Compound & Symmetry & System & Theory & Remark & Result \\
\hline
CaSn$_2$Se$_2$S & Amm2, orthorhombic & - & DFT-PBEsol & - & maximum zone-centre vibrational frequency of the computational cell 210.5 1/cm \\
Cu8SnSi & P4/m & - & optPBE-vdW & - & maximum zone-centre vibrational frequency of the computational cell 256.3 1/cm; E$_{mix}$ (ref. Cu$_4$Si and Cu$_4$Sn, both I4/m) 4.344 meV/atom \\
AgAuAs$_2$O$_4$ & Pm, monoclinic & - & DFT-PBEsol & - & maximum zone-centre vibrational frequency of the computational cell 681.7 1/cm \\
LaGdY$_2$Bi$_2$ & C2/m, monoclinic & - & SevenNet-0 (machine-learned potential) & - & maximum zone-centre vibrational frequency of the computational cell 116.0 1/cm; E$_{mix}$ (ref. LaYBi and GdYBi, both I4/mmm) 9.879 meV/atom \\
In$_2$Al$_4$AsP$_3$Sb$_2$ & C2, monoclinic & - & DFT (r2SCAN) & - & maximum zone-centre vibrational frequency of the computational cell 392.6 1/cm; E$_{mix}$ (ref. InAl$_2$P$_2$Sb and InAl$_2$As$_2$Sb, both Imm2) 0.436 meV/atom \\
PtPd3Mn4 & I4/mmm & -3.6% uniaxial strain along [100], other dimensions held & SevenNet-0 (machine-learned potential) & - & maximum zone-centre vibrational frequency of the computational cell 238.1 1/cm; strain energy 13.36 meV/atom; tension-positive uniaxial stress -8.132 GPa \\
MnIr$_3$ & P4/mmm, tetragonal & - & MACE-MPA-0 (machine-learned potential) & not the ground state & maximum zone-centre vibrational frequency of the computational cell 229.3 1/cm \\
K$_2$ScSbTeS$_3$ & Pm, monoclinic & - & SevenNet-0+D3(BJ) (machine-learned potential) & - & maximum zone-centre vibrational frequency of the computational cell 254.1 1/cm; E$_{mix}$ (ref. K$_2$ScSbTe$_4$ and K$_2$ScSbS$_4$, both P2/m) 27.13 meV/atom \\
RbScC2S4O2 & P-1 & - & DFT-PBEsol & doubtful: two programs disagree under PBEsol & maximum zone-centre vibrational frequency of the computational cell 1420 1/cm \\
Cd$_2$ZnSeSTe & Imm2, orthorhombic & - & DFT (r2SCAN) & - & maximum zone-centre vibrational frequency of the computational cell 276.8 1/cm; E$_{mix}$ (ref. Cd$_2$ZnS$_2$Te and Cd$_2$ZnSe$_2$Te, both I$\bar{4}$m2) 3.138 meV/atom \\
InGa3S2Se4 & Cm & - & DFT-PBEsol & - & maximum zone-centre vibrational frequency of the computational cell 369.9 1/cm; E$_{mix}$ (ref. In$_2$SSe$_2$ and Ga$_2$SSe$_2$, both I41md) 0.283 meV/atom; hole conductivity effective mass (directional harmonic mean) 0.351 m₀ \\
NbPd$_2$Zn & Fmmm, orthorhombic & keeping the VPd$_2$Zn lattice & MACE-MPA-0 (machine-learned potential) & - & maximum zone-centre vibrational frequency of the computational cell 256.1 1/cm \\